First-principles data

* bare Ir(111) slab, surface Ir atom (bonded to 9 Ir, and to N of the adsorbate; 0.2 Å above the adsorbate-free surface's top heavy atom) beside intact adsorbed SiMe3(NMe2), adsorbed at an areal density of 0.98/nm²: PBEsol ΔSCF on r2SCAN+rVV10 geometries (remark: its lab check passed, but had no case like this) EB(Ir 4f7/2) (EF = 0, calibrated to one experimental line) 60.56 eV, Ir 4f7/2 core-level shift with respect to the substrate line -0.25 eV